Simulation summary

[HSE06 hybrid DFT] NaBa4Sb3O12 (space group Im-3m), Si replacing Sb (Si_Sb) (remark: further charges may be stable): trap level Et − Ev (+1/−1) = 1.09 eV, trap depth Ec − Et (+1/−1) = 2.49 eV
[r2SCAN with HSE06 band edges] cuprous sulfide (space group P43212), Br replacing S (Br_S): trap level Et − Ev (+1/0) = 1.71 eV, trap depth Ec − Et (+1/0) = 0.02 eV